Calculated properties

- Fe10OF19 (Amm2): r2SCAN+U m_h* along a 8.3 m_e
- K6MnSe4 (P63mc): r2SCAN+rVV10 basal-plane hole effective mass 44 m_e, hole effective mass along the c axis 1.9 m_e
- CaBi2O4 (#166): r2SCAN+rVV10 basal-plane hole effective mass 2.4 m_e, hole effective mass along the c axis 5.3 m_e
- Li2GaAlSi2O8·2H2O (#4): r²SCAN b-axis hole effective mass 24 m_e, hole effective mass along [101] 27 m_e
- Tl2PbI4 (C2/m): r2SCAN+rVV10 m* of holes at 4° from the normal to (001) 0.34 m_e, b-axis hole effective mass 0.38 m_e, m* of holes at 4° from the a-axis 1.0 m_e
- MgBeB14 (#74): r²SCAN b-axis hole effective mass 0.51 m_e, m_h* along a 0.93 m_e, hole effective mass along the c axis 1.8 m_e
- Sr2BiCmO6 (#14): r²SCAN m* of holes at 9° from the normal to (001) 1.6 m_e, b-axis hole effective mass 2.8 m_e, m* of holes at 9° from the a-axis 3.0 m_e
- Ba2CaAl2As4 (#12): r2SCAN+rVV10 valence-band hole effective mass at an angle of 5° to c 0.36 m_e, b-axis hole effective mass 1.3 m_e, effective mass of holes at 5° to the bc-plane normal 2.2 m_e
- Cs2Ru(NO)Cl5·2H2O (#14): r²SCAN b-axis hole effective mass 14 m_e
- SrEuVO2Br2 (#107): r2SCAN+U basal-plane hole effective mass 29 m_e
- PbNbF6 (#12): r²SCAN m* of holes at 5° from the a-axis 7.1 m_e, m* of holes at 5° from the normal to (001) 9.6 m_e, b-axis hole effective mass 15 m_e
- NaSbBr2F4 (#84): r²SCAN basal-plane hole effective mass 2.7 m_e